When the lead cadmium telluride Pb4CdTe5 (space group Immm, No. 71) is calculated with DFT (r2SCAN), the average volume per atom is 33.6 Å³ per atom.

We ran DFT (r2SCAN) on a neutral C vacancy (site 1 of 6) in Ta3Nb2TiC6 (space group P1) (24-atom cell, from the pure elements) and found that its energy of formation is 0.58 eV.

We ran DFT (PBEsol) on AgAlSiTeSe3 (space group P1, No. 1) (remark: doubtful) and found that its electron band mass is 0.20 m_e.

We ran DFT (PBEsol) on a neutral Fe vacancy (site 1 of 3) in Fe3AlN4 (space group R3m) (32-atom cell) (remark: doubtful) and found that its total magnetization of the cell is 0.001 Bohr magnetons.